Simulation summary

- GaSb in I-4m2, -0.75% uniaxial strain along [110]: DFT-PBEsol minimum optical phonon frequency ω_min at the Γ point (imaginary modes negative) 53.96 cm⁻¹
- hexagonal tungsten molybdenum selenide (WMoSe4) in P-6m2, #187: DFT (LDA) minimum optical phonon frequency ω_min at the Γ point (imaginary modes negative) 27.11 cm⁻¹
- titanium mononitride, +1% biaxial strain in the (001) plane: PET-MAD-S 1.6 (machine-learned potential) minimum optical phonon frequency ω_min at the Γ point (imaginary modes negative) 507.3 cm⁻¹
- Sc2YAlN4 in P4/mmm: PET-OMat-S+D3(BJ) (machine-learned potential) minimum optical phonon frequency ω_min at the Γ point (imaginary modes negative) -198.6 cm⁻¹
- cubic MgPb2TeO6 in Fm-3m, #225: CHGNet 0.3.0 (machine-learned potential) minimum optical phonon frequency ω_min at the Γ point (imaginary modes negative) -163.1 cm⁻¹
- orthorhombic AlB5P6 in Amm2, #38: GFN1-xTB (tight binding) minimum optical phonon frequency ω_min at the Γ point (imaginary modes negative) -290.6 cm⁻¹
- trigonal hafnium zirconium selenide (Hf2ZrSe6) in P-31m, #162, at 6 GPa: r²SCAN+rVV10 minimum optical phonon frequency ω_min at the Γ point (imaginary modes negative) 66.17 cm⁻¹
- trigonal intermetallic Co2NiCu3 in P-3m1, #164: EAM (force field) minimum optical phonon frequency ω_min at the Γ point (imaginary modes negative) 60.88 cm⁻¹
- rhombohedral intermetallic Rh3Cu3In2 in R-3m, #166: SevenNet-l3i5 (machine-learned potential) minimum optical phonon frequency ω_min at the Γ point (imaginary modes negative) 48.35 cm⁻¹
- ringwoodite (magnesium orthosilicate), +5.4% shear strain between [001] and [110]: rigid-ion Morse (force field) minimum optical phonon frequency ω_min at the Γ point (imaginary modes negative) 214.8 cm⁻¹
- half-Heusler MgPtSb in F-43m, #216: DFT (LDA) minimum optical phonon frequency ω_min at the Γ point (imaginary modes negative) 139.2 cm⁻¹
- LaTi2BiO6 in R32: SevenNet-l3i5 (machine-learned potential) minimum optical phonon frequency ω_min at the Γ point (imaginary modes negative) -50.51 cm⁻¹
- WTi3Si2Ge2 in Pmm2: PET-OMAD-S (machine-learned potential) minimum optical phonon frequency ω_min at the Γ point (imaginary modes negative) 102.3 cm⁻¹
- Ge2SSe, isolated sheet, +1.2% biaxial strain in its plane: PET-MAD-S 1.6 (machine-learned potential) (remark: doubtful: it relaxed to a cell whose proportions differ from the given one's by over 8%) minimum optical phonon frequency ω_min at the Γ point (imaginary modes negative) 89.71 cm⁻¹
- rutile GeO2 in P42/mnm, +2.4% biaxial strain in the (001) plane: DFT-PBE minimum optical phonon frequency ω_min at the Γ point (imaginary modes negative) 160.7 cm⁻¹
- orthorhombic barium calcium tin oxide (BaCaSn2O6) in Imm2, #44: rigid-ion Morse (force field) minimum optical phonon frequency ω_min at the Γ point (imaginary modes negative) -54.18 cm⁻¹
- ZrNbCSi in R3m: MACE-MPA-0 (machine-learned potential) minimum optical phonon frequency ω_min at the Γ point (imaginary modes negative) 126.1 cm⁻¹
- Al4InN5 in R-3m: PET-OMat-S (machine-learned potential) minimum optical phonon frequency ω_min at the Γ point (imaginary modes negative) 114.0 cm⁻¹
- rhombohedral Cd2PI in R3m, #160, +0.75% biaxial strain in the (0001) plane: DFT-PBEsol minimum optical phonon frequency ω_min at the Γ point (imaginary modes negative) 33.64 cm⁻¹
- indium(III) phosphide, +3.6% shear strain between [110] and [001]: DFT-PBEsol minimum optical phonon frequency ω_min at the Γ point (imaginary modes negative) 295.2 cm⁻¹
- CdZnSeTe in Pmm2, -2.4% biaxial strain in the (100) plane, other dimensions held: DFT-PBE minimum optical phonon frequency ω_min at the Γ point (imaginary modes negative) 40.23 cm⁻¹
- rhombohedral H2HfTeO6 in R-3, #148: DFT-PBE minimum optical phonon frequency ω_min at the Γ point (imaginary modes negative) -1367 cm⁻¹
- TiHfCN in P4/mmm, +1.6% uniaxial strain along [001]: DFT-r2SCAN minimum optical phonon frequency ω_min at the Γ point (imaginary modes negative) 216.2 cm⁻¹
- tetragonal intermetallic OsAl2 in I4/mmm, #139, +0.8% biaxial strain in the (001) plane: DFT-PBEsol minimum optical phonon frequency ω_min at the Γ point (imaginary modes negative) 244.1 cm⁻¹